Ba4SrTe5 (No. 139) by r²SCAN+rVV10 => average Bader volume per Ba atom 29.4 Å3, average Bader volume per Sr atom 22.2 Å3, average Bader volume per Te atom 56.1 Å3